1. Ru3As7P5 (P1): r2SCAN (remark: doubtful) static permittivity 21.5
2. AlHKSb (R3m), +1% biaxial strain in the (0001) plane: r2SCAN static permittivity 9.3
3. BeCd2S4Zn (R3m), +2.4% uniaxial strain along [11-20]: PBEsol static permittivity 9.9
4. half-Heusler GePtTi (F-43m), +1.5% uniaxial strain along [110], other dimensions held: r2SCAN static permittivity 22.9
5. As3Cs2Mg4Na2Sb (I4mm), -3.6% biaxial strain in the (001) plane, other dimensions held: PBEsol (remark: doubtful) static permittivity 12.3
6. Cs2Ge2S2Se2Sr (C2/m), on the lattice of Cs2SrSn2Se2S2: PBEsol (remark: doubtful) static permittivity 14.7
7. CdMg3S2Te3Zn (Cm), -0.8% biaxial strain in the (001) plane: PBEsol (remark: doubtful) static permittivity 9.2
8. MgTe4Zn3 (P-43m): r²SCAN+D4 static permittivity 9.6
9. Cl2FrK (R-3m): r²SCAN+D3(BJ) static permittivity 5.2
10. AlHfTaO6 (P42nm), on the lattice of ScHfTaO6: r2SCAN static permittivity 51.0
11. ClN3Sr (P21/m): r²SCAN+D3(BJ) static permittivity 7.7
12. C2N4Si (Pn-3m): PBEsol static permittivity 4.7